Calculated properties

r²SCAN+rVV10 run on bare Cu(111), HfCl4 adsorbed on a full inhibitor layer of 1,3-diisopropylimidazol-2-ylidene (bound by IiPr → IiPr*; 1.3 per nm²), 1.48 nm² cell (remark: it binds more strongly between the inhibitors) finished: closest approach of the molecule's Hf to any inhibitor H atom = 3.17 Å, z-position of the precursor Hf relative to the top heavy atom of the undisturbed layer = 0.9 Å, adsorbate net charge from Bader analysis = -0.03 e
r²SCAN+rVV10 run on a-Si3N4 slab terminated by NH2 (4.3 nm⁻²) and NH (4.3 nm⁻²), tetrakis(dimethylamido)hafnium adsorbed on a full inhibitor layer of benzoic acid (bound by PhCOOH + NH2* → C7H5O2* + NH3; 4.3 per nm²), 1.16 nm² of surface per supercell (remark: one patch of a glass that a learned potential made; the slab has a lower form) finished: closest approach of the molecule's Hf to any inhibitor H atom = 3.27 Å, z-position of the precursor Hf relative to the top heavy atom of the undisturbed layer = 2.8 Å, adsorbate net charge from Bader analysis = 0.02 e
r²SCAN+rVV10 run on Ru (0001), bare, HfCl4 adsorbed on a full inhibitor layer of 1-octanethiol (bound by OctSH → C8H17S* + ½ H2; 5.7 per nm²), less one molecule per cell,, 1.57 nm² of surface per supercell (remark: it binds more strongly between the inhibitors; the reference layer relaxed to a lower form) finished: closest approach of the molecule's Hf to any inhibitor H atom = 3.04 Å, z-position of the precursor Hf relative to the top heavy atom of the undisturbed layer = 3.0 Å, adsorbate net charge from Bader analysis = -0.05 e
r²SCAN+rVV10 run on W (110), bare, tetrakis(dimethylamido)hafnium adsorbed on a full inhibitor layer of pentanenitrile (bound by BuCN → C5H8N* + ½ H2; 2.7 per nm²), 1.48 nm² of surface per supercell finished: closest approach of the molecule's Hf to any inhibitor H atom = 3.11 Å, z-position of the precursor Hf relative to the top heavy atom of the undisturbed layer = 3.1 Å, adsorbate net charge from Bader analysis = 0.00 e